{"compound": "In6GaP5As2", "space_group": "Cm", "system": "neutral point defect Ga_As (site 2 of 2), 42-atom cell", "method": "HSE06", "computed highest occupied to lowest unoccupied eigenvalue gap [eV]": 0.000}
{"compound": "calcium hafnium aluminum nitride (CaHf11Al4N4)", "space_group": "Cm", "method": "PBEsol", "DOS near EF (about ±0.4 eV) [states/eV per atom]": 0.526}
{"compound": "CrSeI", "space_group": "P21/m", "method": "r2SCAN+rVV10", "lattice parameter along the a axis [Å]": 6.500, "unit-cell parameter b [Å]": 3.761, "lattice constant c [Å]": 6.609, "density ρ [g/cm^3]": 5.310, "nearest-neighbor distance averaged over all atoms [Å]": 2.581, "angle β between the conventional lattice vectors a and c [°]": 93.25}
{"compound": "L12 ScIr3", "space_group": "Pm-3m", "system": "neutral point defect Vac_Ir, 32-atom cell, Sc-rich", "method": "PET-MAD-S 1.6 (machine-learned potential)", "E_f [eV]": 1.3}